Computed values

## a single Ag adatom on Nb(110)
transition-state theory on PBEsol with r2SCAN+rVV10's prefactor results
remark: the same calculation in r2SCAN+rVV10 missed its lab check on barriers
rate per path of hopping in the easiest direction (25 °C): 5.8e+07 s⁻¹
rate per path of hopping in the easiest direction (100 °C): 4.1e+08 s⁻¹
rate per path of hopping in the easiest direction (250 °C): 3.8e+09 s⁻¹
rate per path of hopping in the easiest direction (400 °C): 1.3e+10 s⁻¹